[DFT (LDA)] hexagonal Mg₂ZrZn₆ [P6/mmm]: D(E) averaged from about 0.2 eV below to about 0.2 eV above E_F = 0.423 states/eV per atom
[MS1] NbRuSi [P-6m2]: D(E) averaged from about 0.2 eV below to about 0.2 eV above E_F = 0.481 states/eV per atom, avg. Fermi velocity v_F = 5.767 10⁵ m/s